Simulation summary

We ran DFT (LDA) on a two-dimensional (2D) nanosheet of Bi₃SbSe₆ and found that its ionization potential (IP) is 5.90 eV. When In3Ga3Al2N8 (P3m1) is calculated with HSE06@PBE, the calculated direct band gap is 1.437 eV.